Ti2WAl9 (Fmmm) was studied in OFR2 (remark: doubtful: it includes the strain energy of another functional's geometry), where its E_mix (ref. TiAl3 and WAl3, both I4/mmm) equals -37.63 meV/atom.